Calculated properties

## TeS2 (C2)
r²SCAN+rVV10 and r²SCAN results
remark: signs depend on the cell's orientation
piezoelectric constant d34: -19.9 pC/N
piezoelectric constant d36: -15.1 pC/N